Simulation summary

largely disordered Tl3Pt in contact with amorphous ZrO2, with 7 interfacial O atoms per nm² by r²SCAN (remark: a learned potential made the glass) → Φ_m,vac (separated metal slab) 4.604 eV